DFT results

As measured, Ru (P63/mmc) has a shear modulus of 170 GPa (296 K) and a Young's modulus of 411.88 GPa. With DFT (PBE), we obtain for Ru (Fm-3m) an electronic DOS in a window of about ±0.2 eV centered on the Fermi energy of 1.115 states/eV per atom, a Fermi-surface average of v_F of 6.658 10⁵ m/s, a Hill shear modulus of 183.2 GPa, a polycrystalline Young's modulus (Hill) of 457.8 GPa, a stiffness matrix element C11 of 468.0 GPa and a stiffness matrix element C12 of 222.3 GPa. Calculations on VFe2Sn (Fm-3m) with DFT (PBE) (remark: not the ground state; doubtful) yield a net magnetic moment μ of 0.23 Bohr magnetons per atom. Calculations on SnGeSeTe (Pmm2) with DFT (PBE) yield a lowest q = 0 optical phonon frequency ν_opt (minus sign if imaginary) of 31.57 cm⁻¹. Calculations on Fe2PtNi9 (P4/mmm) ((001) biaxial strain, ε_∥ = +3%, ε_⊥ = 0) with DFT (PBEsol) yield a mean distance to the closest neighbouring atom of 2.500 Å, a shortest bond length from Ni to its first coordination sphere of 2.479 Å and a distance from nickel to the furthest atom in its first coordination sphere of 2.597 Å. Calculations on GaAlAs2 (C222) (under biaxial strain of +3% in the (010) plane) with GFN1-xTB (tight binding) yield a mean atomic volume of 23.4 A^3/atom. With DFT (PBE), we obtain for Fe4VC2P (I4/mcm) a mean atomic volume of 9.4 A^3/atom. Calculations on TaV3N4 (Pmm2) with SevenNet-0 (machine-learned potential) yield a heat of formation of -0.99 eV per atom. With r2SCAN meta-GGA, we obtain for B2 MgY (remark: without LO-TO splitting) a maximum zone-center phonon frequency (no LO-TO splitting) of 230 cm⁻¹. With SevenNet-l3i5 (machine-learned potential), we obtain for CsGaF4 (I-4m2) a stiffness matrix element C44 of 3.16 GPa, a Hill-averaged Poisson ratio of 0.351, a polycrystalline P-wave velocity of 2.297 km s⁻¹, an isotropic aggregate V_S of 1.100 km s⁻¹ and a Debye temperature from elastic constants of 132.0 K. Calculations on EuCaTi2O6 (P4/mmm) with DFT (PBEsol) yield a density ρ of 5.531 g/cm^3, a mean distance to the closest neighbouring atom of 2.088 Å, an a of 3.862 Å, a cell length c of 7.725 Å and an average Ca-site bond length (12 nearest neighbors) of 2.733 Å. With DFT-LDA, we obtain for Ag2CoSnO4 (C2/m) (spin polarisation off) (remark: doubtful: it includes the strain energy of another functional's geometry) an energy relative to the ferromagnetically initialized state of -491.8 meV per Co atom. With PBE+D3(BJ), we obtain for NbSeTe (P3m1) (under biaxial strain of -1.2% in the (0001) plane) an a of 3.480 Å, a cell length c of 25.80 Å, a density ρ of 7.350 g/cm^3, a mean distance to the closest neighbouring atom of 2.668 Å, a shortest bond length from Se to its first coordination sphere of 2.590 Å and a distance from selenium to the furthest atom in its first coordination sphere of 2.614 Å.